Simulation summary

Task: estimate the HSE06-D3//r²SCAN+rVV10 result for NbCl<sub>5</sub>/a-SiO<sub>2</sub> with 4.1 surface OH groups per nm² (coverage 0.69 per nm², intact) (remark: the same calculation in r2SCAN+rVV10 missed its lab check; one small patch, and a learned potential made the glass; the surface is metastable, as it has a lower form).
Answer: adsorption energy (negative if bound) -1.13 eV